First-principles data

| crystal | system | method | remark | energy barrier measured from the adsorbed state [eV] | energy of the transition state above the separated reactants [eV] | energy barrier of the reverse surface reaction, from adsorbed products [eV] | energetic span of the reaction path, desorption included (largest rise from any state to a later one) [eV] |
|---|---|---|---|---|---|---|---|
| hydroxylated (101) surface of α-cristobalite SiO2, 4.9 OH nm⁻², all single silanols | reaction O-WCl4* + Si2H6 → O-WHCl3* + SiH2(SiH3)Cl (ligand swap with a co-reactant; following O-H* + WCl5 → O-WCl4* + HCl; the grafted W is bonded to one O and one OH of the surface), cell cross-section 1.63 nm² parallel to the surface | rev-vdW-DF2//r2SCAN+rVV10 | not checked against measurements; the reference surface relaxed to a lower form | 0.90 | 0.56 | 0.66 | 0.90 |